First-principles data

HSE06 hybrid DFT gives the (100) surface of In3GaP4 [I-42m] (8.7 Å film) a γ_surf of 1.03 J/m². GAM gives the (11-20) surface of rhombohedral CdSnO3 [R3c, rhombohedral] (11.1 Å film) (remark: doubtful: it includes the strain energy of another functional's geometry) a γ_surf of 0.91 J/m². r2SCAN-L gives the (11-20) surface of trigonal IrAg2CuAl4 [P3m1, trigonal] (10.5 Å film) (remark: doubtful: it includes the strain energy of another functional's geometry) a γ_surf of 1.21 J/m². r2SCAN meta-GGA predicts that the (001) surface of tetragonal ScPd4As2 [P4_2/mnm, tetragonal] (8.0 Å film) has a γ_surf of 1.23 J/m². mBEEF predicts that the (110) surface of Mg2NiAg [P4/mmm] (15.2 Å film) (remark: doubtful: it includes the strain energy of another functional's geometry) has a γ_surf of 1.12 J/m². DFT (PBEsol) gives the (10-10) surface of wurtzite BP [P6_3mc, hexagonal] (8.3 Å film) a γ_surf of 1.67 J/m². vdW-DF2 predicts that the (100) surface of YPd3Au4 [I4/mmm] (10.2 Å film) (remark: doubtful: it includes the strain energy of another functional's geometry) has a γ_surf of 0.87 J/m². HSE06 hybrid DFT predicts that the (11-20) surface of rhombohedral BaSrNCl [R3m, rhombohedral] (15.7 Å film) has a γ_surf of 0.56 J/m².